First-principles data

| Formula | Symmetry | System | Method | Result |
|---|---|---|---|---|
| KGaGeSe₄ | Pnnm, No. 58 | - | r2SCAN+rVV10 | bulk modulus B_0 19 GPa |
| W2C | Pbcn | (121) surface | r2SCAN meta-GGA | surface energy σ 2.87 J m-2 |
| AuSi (gold silicide) | Pnma, No. 62 | - | r2SCAN+rVV10 | mean atomic volume 18.5 Å³/atom |
| Zr4CN | I41md | - | r2SCAN meta-GGA | mean atomic volume 16.6 Å³/atom |